| formula | system | method | remark | charge-transition level (+2/+1) above the valence band edge of bixbyite In2O3 [eV] |
|---|---|---|---|---|
| O vacancy in the near-interface region of amorphous Al2O3 on (001)-oriented bixbyite In2O3 | mixed Al/In coordination (2 Al, 2 In), 0.0 Å inside a-Al2O3 from interface 2 | TASK | one site in one model; a metastable level in HSE06; a nearby site is lower; a lower state of another sort isn't counted; includes a wider rearrangement of the stack; not converged with the cell's size; a lower structure may be missing; the same calculation in HSE06 missed its lab check | 2.35 |